Calculated properties

We ran HSE12s on Ta5W4Co in P4/mmm and found that its DOS near EF (about ±0.4 eV) is 0.582 states/eV per atom.
We ran HSE06 on the (100) face of BeCd3Te4 in I-42m (12.5 Å thick film) and found that its surface energy σ is 0.69 J/m2.
We ran PET-OMat-S (machine-learned potential) on the (010) surface of Cs2PdSb2 in Cmcm (15.1 Å film) and found that its surface energy σ is 0.11 J/m2.
We ran rMS-RPBEl on tetragonal Pt3Al in P4/mbm and found that its DOS near EF (about ±0.4 eV) is 0.520 states/eV per atom.
We ran HSE06 on the (10-10) face of Sc3AgIn2 in P-3m1 (12.8 Å thick film) and found that its DOS near EF (about ±0.2 eV) is 0.496 states/eV per atom.
When LiMnCl3 in R-3 is calculated with WC, the highest spin magnetic moment among all atomic sites is 4.355 μ_B.
When TaW3Nb in Fmm2 is calculated with PBEsol, the computed band gap is 0.00 eV.
We ran HSE06 on B substituting for Ge (site 2 of 3) in Ge3Zr2TiO9 in P3 (1 in 9) and found that its substitution energy is 0.59 eV.
When Ir4P3N5 in P1 is calculated with TPSS (remark: doubtful: it includes the strain energy of another functional's geometry), the mixing enthalpy with respect to P21/c IrN2 and P21/c IrP2 is 39.06 meV/atom.
We ran r2SCAN on a neutral V_{Sn} center (site 2 of 2) in Sn3Si3N8 in C2 (supercell size: 28 atoms, reference: pure elements) and found that its E_form is 7.38 eV.
When a neutral V_{Ti} center in MgTiO3 in P-1 (30-atom supercell) is calculated with PBEsol, the net magnetic moment of the simulation cell (spin only) is 4 μ_B.
We ran HSE06 on the (11-20) face of Hf2CSe MAX phase (5.1 Å thick film) (remark: doubtful: it includes the strain energy of another functional's geometry) and found that its surface energy σ is 2.25 J/m2.